Simulation summary

Within ωB97M-V//ωB97X-D3(BJ), the gas-phase dissociative electron attachment e⁻ + OEt → C2H5 + O⁻ (parent molecule: ethoxyl radical) (remark: not checked against measurements; a structure keeps a stray imaginary mode) is found to have a thermochemical threshold energy at 0 K of 2.56 eV.
Within ωB97M-V//ωB97X-D3(BJ), gas-phase negative ion formation via e⁻ + HfF3(NH2) → HfF2(NH2) + F⁻ (remark: not checked against measurements) is found to have a thermochemical threshold energy at 0 K of 3.60 eV.
the gas-phase dissociative ionization e⁻ + C2H3F → CH2=CF + H⁺ + 2 e⁻ (parent molecule: fluoroethylene) was studied in ωB97M-V//ωB97X-D3(BJ), where its thermochemical threshold energy at 0 K equals 18.25 eV.
the PH3⁺ + Ga + 2e⁻ fragmentation channel of gas-phase Ga(PH3) under electron ionization was studied in B2GP-PLYP-D3(BJ)//ωB97X-D3(BJ) (remark: not checked against measurements), where its thermochemical threshold energy at 0 K equals 9.94 eV.